Se substituting for Te in MgPd5Te (space group P4/mmm) (1 in 4) was studied in GGA-PBEsol, where its substitution energy E_sub equals 0.3 eV.

Within r²SCAN+rVV10, a Sb-for-Ge substitution (4-fold site) in GeS (space group Amm2, no. 38) (1 in 12) is found to have an a of 3.626 Å, a lattice parameter b of 8.794 Å, a lattice parameter c of 8.037 Å, a mean distance between the dopant and its 4 nearest neighbours of 2.620 Å and a change in cell volume per atom of 0.015 %.

Within GFN1-xTB (tight binding), Ga3BP4 (space group Pmm2) is found to have a Hill-averaged shear modulus GH of 42.91 GPa, a Young's modulus E in the Hill approximation of 109.3 GPa, a Poisson's ratio from the Hill-averaged bulk and shear moduli of 0.274, a hardness (Vickers, empirical estimate) of 6.479 GPa, a polycrystalline longitudinal elastic wave velocity vl of 6.172 km/s and a polycrystalline shear wave velocity of 3.444 km/s.

TiAuCuIn (space group F-43m) was studied in r²SCAN, where its ΔEf equals -0.2 eV/atom.

Within HSE06, Ba4Ir2AlGa (space group Pm, no. 6) is found to have a volume of 38 A^3/atom.

Within r²SCAN, the (001) face of AuBiAs (space group P213, no. 198) (13.1 Å film) is found to have a N(E) within ~0.2 eV of EF of 0.361 states/eV per atom.

Sc4AsTe2Se2 (space group C2/m, no. 12) was studied in GGA-PBEsol, where its polycrystalline longitudinal elastic wave velocity vl equals 4.637 km/s, its polycrystalline shear wave velocity equals 2.766 km/s and its elastic-constant Debye temperature TD equals 318.3 K.

A Te-for-I substitution (next to 1 Ca and 2 Sr) in SrCaI4 (space group P2/m, no. 10) (1 in 16) was studied in HSE06+D3(BJ), where its theoretical width of the largest electronic gap close to EF equals 2.645 eV, its theoretical E_gap (HOMO-LUMO) equals 1.278 eV, its total spin magnetic moment of the cell equals 1 Bohr magnetons and its largest atomic spin magnetic moment equals 0.610 Bohr magnetons.

Pb4SnS2Se3 (space group R-3m, no. 166) was studied in GGA-PBEsol, where its bulk modulus B0 equals 56 GPa.

Within GGA-PBEsol, the (11-20) surface of BaPdAg2 (space group R-3m) (6.9 Å film) is found to have a specific surface energy of 0.9 J/m².

Within r²SCAN, CsTlK2S2 (space group Pmn21, no. 31) is found to have a theoretical energy band gap of 2.1 eV.

MnFe2CoNi2 (space group P4/mmm) was studied in GGA-PBEsol, where its ΔEf equals 0.0 eV/atom.

Within r²SCAN, the (110) face of ZrAuGa (space group Pnma, no. 62) (3.4 Å film) is found to have a N(E) within ~0.2 eV of EF of 0.672 states/eV per atom.

Within GGA-PBEsol, Ru2Co3 (space group C2/m) is found to have a volume of 11 A^3/atom.

Within r²SCAN, Be substituting for In in InTe (space group Fm-3m) (1 in 16) is found to have an a of 6.225 Å, a mean distance between the dopant and its 6 nearest neighbours of 2.967 Å and a change in cell volume per atom of -0.168 %.

Within r²SCAN, HfTaVC2 (space group R3m, no. 160) is found to have a ΔEf of -0.7 eV/atom.

Na3LiNpO5 (space group Cm, no. 8) was studied in MACE-MPA-0 (machine-learned potential), where its bulk modulus B0 equals 50 GPa.

Within PET-OMAD-S (machine-learned potential), the (11-20) surface of LaY4Se5 (space group R-3m) (6.1 Å film) is found to have a specific surface energy of 0.9 J/m².

IrCu3 (space group R-3m, no. 166) was studied in GGA-PBEsol, where its bulk modulus B0 equals 215 GPa.

A (100) film of CdCoOS (about 11 Å thick (on the ordered crystal's own axes), with Zn for the outermost Cd) was studied in r²SCAN (remark: doubtful: the cells may differ in a second way, such as a distortion that only some of them made, so their differences needn't come from the stated change), where its N(E) within ~0.2 eV of EF equals 0.235 states/eV per atom, its spin polarization around the Fermi energy equals -46.94 % and its largest atomic spin magnetic moment equals 2.463 Bohr magnetons.

Within r²SCAN, Y7RuO12 (space group P1, no. 1) (close pair) (remark: doubtful: the cells may differ in a second way, such as a distortion that only some of them made, so their differences needn't come from the stated change) is found to have a pair interaction energy E_int (negative values indicate attraction) of -0.369 eV.

Neutral antisite Po on the Zn sublattice in zincblende ZnPo (32-atom cell, Po-rich) was studied in GGA-PBEsol, where its formation energy E_f equals 2.3 eV.

Within r²SCAN, a neutral Cl interstitial in Fr2AgSbCl6 (space group Fm-3m) (30-atom cell) is found to have a total spin magnetic moment of the cell of 1 Bohr magnetons and a largest atomic spin magnetic moment of 0.544 Bohr magnetons.

Within HSE06, the (010) face of Zr3S (space group Cmcm, no. 63) (15.0 Å film) (remark: doubtful: it includes the strain energy of another functional's geometry) is found to have a specific surface energy of 1.9 J/m².

Mn substituting for Fe in Fe2Pd5 (space group P-1) (1 in 8) was studied in TASK, where its N(E) within ~0.4 eV of EF equals 0.579 states/eV per atom, its spin polarization around the Fermi energy equals -59.10 %, its total spin magnetic moment of the cell equals 34.3 Bohr magnetons and its largest atomic spin magnetic moment equals 4.274 Bohr magnetons.

Within PBEsol+DMFT, Cr3PdN (space group R-3m, no. 166) (remark: not the ground state) is found to have a maximum dynamically screened moment of a d shell in the paramagnetic state of 1.046 Bohr magnetons and a maximum instantaneous local moment of a d shell of 2.317 Bohr magnetons.

Zn substituting for Co in FeCo2Ga (space group Fm-3m) (12.5% Zn) was studied in GGA-PBEsol, where its N(E) within ~0.4 eV of EF equals 0.576 states/eV per atom, its spin polarization around the Fermi energy equals -26.04 %, its total spin magnetic moment of the cell equals 19.28 Bohr magnetons and its largest atomic spin magnetic moment equals 2.742 Bohr magnetons.

Within HSE06, a Ge-for-Ga substitution (8-fold site) in SrLaGa2 (space group P-1, no. 2) (1 in 16) is found to have a N(E) within ~0.4 eV of EF of 0.502 states/eV per atom.

Within MS2, TiNiAl3 (space group Cmcm, no. 63) is found to have a N(E) within ~0.4 eV of EF of 0.642 states/eV per atom.

Neutral antisite Ti on the Sr sublattice in Sr2ZrTiO6 (space group C2/m, no. 12) (30-atom cell, from the pure elements) was studied in r²SCAN, where its formation energy E_f equals 3.5 eV.

A Sb-for-Al substitution in Ti2AlC MAX phase (space group P63/mmc, no. 194) (1 in 8) was studied in r²SCAN-L (remark: doubtful: it includes the strain energy of another functional's geometry), where its substitution energy E_sub equals -0.4 eV.

The (001) face of MoIr2 (space group I41/amd, no. 141) (11.5 Å film) was studied in HLE17, where its N(E) within ~0.2 eV of EF equals 0.995 states/eV per atom.